First-principles data

- MnFe2 (No. 67), under biaxial strain of +0.8% in the (100) plane: GGA-PBEsol longest distance from Fe to its first shell of neighbours 2.433 Å, strain normal to the (100) plane -0.935 %
- SrAl2HfO6 (No. 155): GGA-PBEsol energy of formation -3.14 eV per atom
- V2HfMoS8 (No. 65): SCAN net moment 0.31 μB per atom
- mercury sulfide (No. 186), +2% axial strain in the [11-20] direction: r²SCAN energy relative to the unstrained cell 1.284 meV/atom, uniaxial stress, positive in tension 0.861 GPa
- iron (No. 139), +2.4% axial strain in the [001] direction: GGA-PBEsol net moment 0.00 μB per atom [observed: Fe (bct, I4/mmm): saturation moment per atom = 2.2 μB (40 K, 0.8 nm film on MgO(001), Au capped, polarised neutron reflection)]
- LuCdGe (No. 186): GGA-PBE density of states within about 0.2 eV of the Fermi level 0.363 states/eV per atom
- InGa2AlO6 (R3), -1.5% biaxial strain in the (0001) plane: GGA-PBEsol mean electron mass 0.25 electron masses
- cubic perovskite CsHgF3 (No. 221), under biaxial strain of -1% in the (001) plane: r2SCAN+SOC theoretical band gap 1.06 eV
- rock-salt HfC (Fm-3m), -1.6% biaxial strain in the (001) plane: GGA-PBE density 12.93 g/cm³, mean distance to the nearest neighbour 2.286 Å, shortest distance from Hf to its first shell of neighbours 2.286 Å, longest distance from Hf to its first shell of neighbours 2.340 Å, strain normal to the (001) plane 0.698 % [observed: unstrained HfC (NaCl type, Fm-3m): density = 12.67 g/cm³ (X-ray density)]
- LuPbAsI2 (P-6m2): rVV10 volume 43.6 Å³ per atom
- MnFe3Co2Ni2 (No. 69): PET-OMat-S (machine-learned potential) shear modulus (Hill average) 59.57 GPa, Young's modulus (Hill average) 159.7 GPa, Poisson's ratio (Hill average) 0.340, longitudinal speed of sound in a polycrystal 5.490 km/s, transverse speed of sound in a polycrystal 2.700 km/s, elastic Debye temperature 398.4 K
- NiFe (No. 99), under biaxial strain of -1.5% in the (001) plane: PET-OMat-S (machine-learned potential) energy relative to the unstrained cell 3.843 meV/atom, mean in-plane stress, positive in tension -3.866 GPa